Simulation summary

The (100) surface of W2MoSi6 [C2/m] (11.7 Å film) was studied in r²SCAN, where its work function equals 4.52 eV.
A Bi substitutional on Sn (Bi_Sn) in Ge3 N8 Sn3 [P-6] (1 out of 6) was studied in GGA-PBEsol, where its lattice constant a equals 8.425 Å, its lattice constant c equals 3.258 Å, its mean distance from the doped site to its 4 nearest neighbours equals 2.177 Å and its change in volume per atom equals 1.178 %.
Within LDA, the (111) surface of purple gold (Al2Au) (17.3 Å thick layer) is found to have a work function of 4.59 eV.
tantalum niobium carbide (Ta2NbC3) [C2/m] was studied in r²SCAN, where its density of states within about 0.4 eV of the Fermi level equals 0.301 states/eV per atom.
A neutral N vacancy (V_N) (next to 3 Ga and 1 In) in indium gallium aluminum nitride (InGa2Al2N5) [Cm] (simulation box of 30 atoms) was studied in LDA (remark: doubtful), where its net spin moment of the cell equals 0.933 μB.
Within HSE, an As substitutional on Te (As_Te) (next to 3 Sb) in a sheet of Bi1 S1 Sb1 Te2 (12.5% As-doped) (remark: doubtful: the cells may be in different spin or electronic states, so their differences needn't come from the stated change) is found to have a theoretical widest gap near the Fermi level of 1.079 eV.
A neutral N vacancy (V_N) (site 4 of 4) in scandium indium nitride (Sc7InN8) [Cmmm] (simulation box of 32 atoms) was studied in GGA-PBE, where its mean outward shift of the defect site's first shell of neighbours equals 0.076 Å and its largest shift of a host atom equals 0.109 Å.
Within HSE, a two-dimensional structure of strontium calcium cadmium bromide (SrCa3Cd4Br16) is found to have a theoretical band gap of 4.55 eV.
Within HSE06@PBE, the (11-20) surface of C2 Si1 Zr1 [P63mc] (8.2 Å thick layer) is found to have an ionization potential of 4.01 eV.
The (100) surface of BaAl4 intermetallic [I4/mmm] (4.6 Å thick layer) was studied in GGA-PBEsol (remark: doubtful: it includes the strain energy of another functional's geometry), where its surface energy equals 1.01 J/m².
The (11-20) surface of C1 Ge1 Si2 [P3m1] (5.1 Å thick layer) was studied in GGA-PBEsol, where its density of states within about 0.2 eV of the Fermi level equals 0.441 states/eV per atom.
A two-dimensional structure of Bi2 Sb1 Sc1 Te6 [Cm] (1L nanosheet) was studied in PBE+D3(BJ), where its formation energy equals -0.35 eV per atom.